Task: estimate the HISS+SOC result for BaAlAsPO8 [P3m1] (remark: doubtful: the cell and its end members may not have kept one structure).
Answer: ΔE_mix vs. P-3m1 BaAlP₂O₈ and P-3m1 BaAlAs₂O₈ 11.38 meV/atom